First-principles data

gaseous MnCp(CO)(PF3)⁺ (quartet, cation of: carbonyl(cyclopentadienyl)(trifluorophosphine)manganese) was studied in PBE0-D3(BJ)//ωB97X-D3(BJ) (remark: a ground state's spin is unsure), where its electronic energy difference (sextet minus quartet) equals 0.17 eV.